First-principles data

A vacancy on the hydrogen sublattice in monoclinic C₁₈H₆F₆N₂O₄ (P2₁/c) (crystallographic site 4e, x/a = 0.23, y/b = 0.73, z/c = 0.07) was studied in r2SCAN+rVV10 with HSE06 band edges, where its (0/-) charge transition level above the VBM equals 3.32 eV and its (0/-) charge transition level below the CBM equals 0.08 eV.
S on N's site in C9H7AgN2 (P21) (site 2a at 0.02 0.51 0.29) was studied in HSE, where its (+/0) charge transition level above the VBM equals 2.02 eV, its (+/0) charge transition level below the CBM equals 1.76 eV, its (0/-) charge transition level above the VBM equals 3.63 eV and its (0/-) charge transition level below the CBM equals 0.14 eV.
Substitutional germanium on the phosphorus site in hexagonal In₂P₂Sr (P6₃/mmc) was studied in HSE, where its (0/-) charge transition level above the VBM equals 0.01 eV and its (0/-) charge transition level below the CBM equals 1.01 eV.
Within r2SCAN+rVV10 with HSE06 band edges, tantalum on the copper site in orthorhombic CuRb₂Se₄Ta (Fddd) is found to have a (+/0) charge transition level above the VBM of 1.17 eV, a (+/0) charge transition level below the CBM of 1.74 eV, a (0/-) charge transition level above the VBM of 2.78 eV and a (0/-) charge transition level below the CBM of 0.13 eV.
N on C's site next to interstitial H in 4H-SiC (P63mc) was studied in HSE, where its (2+/0) charge transition level above the VBM equals 1.18 eV and its (2+/0) charge transition level below the CBM equals 1.96 eV.
Within r2SCAN with HSE06 band edges, substitutional hafnium on the scandium site in cubic Ni₂O₇Sc₂ (Fd3̄m) (remark: further charges may be stable) is found to have a (+/0) charge transition level above the VBM of 1.97 eV and a (+/0) charge transition level below the CBM of 0.03 eV.
Within r2SCAN with HSE06 band edges, substitutional cobalt on the magnesium site in monoclinic Mg₅O₆Zn (C2/m) (Wyck. 2a, frac. coords. 0 0 0) (remark: further charges may be stable) is found to have a (2+/+) charge transition level above the VBM of 0.74 eV, a (2+/+) charge transition level below the CBM of 4.76 eV, a (+/0) charge transition level above the VBM of 2.34 eV, a (+/0) charge transition level below the CBM of 3.16 eV, a (0/-) charge transition level above the VBM of 4.45 eV and a (0/-) charge transition level below the CBM of 1.06 eV.
A vacancy on the silicon sublattice in alpha-quartz O₂Si was studied in HSE (remark: the host may rearrange around v_Si(-2)), where its (0/2-) charge transition level above the VBM equals 4.26 eV and its (0/2-) charge transition level below the CBM equals 3.52 eV.
Substitutional selenium on the sulfur site in trigonal Li₄P₂S₆ (P3̄m1) (6i site at (0.23, 0.77, 0.24)) was studied in r2SCAN with HSE06 band edges (remark: further charges may be stable), where its (+/0) charge transition level above the VBM equals 0.30 eV and its (+/0) charge transition level below the CBM equals 3.42 eV.
Within r2SCAN with HSE06 band edges, dysprosium on the lithium site in trigonal DyLi₃Sb₂ (P3̄m1) (Wyck. 1a, frac. coords. 0 0 0) (remark: further charges may be stable; 4f levels left out) is found to have a (2+/+) charge transition level above the VBM of 0.10 eV, a (2+/+) charge transition level below the CBM of 0.03 eV, a (+/0) charge transition level above the VBM of 0.12 eV and a (+/0) charge transition level below the CBM of 0.01 eV.
Within r2SCAN with HSE06 band edges, substitutional iodine on the selenium site in trigonal Pt₂Se₃Tl (P3̄m1) (remark: further charges may be stable) is found to have a (+/0) charge transition level above the VBM of 0.69 eV and a (+/0) charge transition level below the CBM of 0.30 eV.
Within DD-RSH-CAM, a vacancy on the sulfur sublattice in tetragonal Al₄C₂SSe (I4̄) (remark: further charges may be stable) is found to have a (2+/+) charge transition level above the VBM of 1.67 eV, a (2+/+) charge transition level below the CBM of 0.95 eV, a (+/0) charge transition level above the VBM of 1.85 eV and a (+/0) charge transition level below the CBM of 0.77 eV.